crystal, symmetry, case, functional, density of states within about 0.4 eV of the Fermi level [states/eV per atom]
BaPtAl2, "Cmcm, No. 63", "neutral barium-site vacancy (V_Ba), simulation box of 32 atoms", r2SCAN+SOC, 0.468